With r²SCAN ΔSCF on HSE06 geometries, we obtain for a Si atom (bonded to 3 O at 1.62 to 1.65 Å; 1.4 Å from the defect's centre; 4.0 Å into the amorphous SiO2 from the interface at the Ga face (0001) of GaN) at an O vacancy (charge 0; 3.6 Å into the amorphous SiO2 from the interface at the Ga face (0001) of GaN) in a stack of SiO2 on the polar faces of GaN (remark: atoms' shifts narrowly missed their lab check; one small model of the interface; the frozen core made Si's shifts 12% too large in test molecules) a Si 2p core-level shift relative to the same atom in the defect-free structure of -0.97 eV.